Simulation summary

- LaNbO4 in P21, on the lattice of YNbO4: PBE electron effective mass 0.98 m₀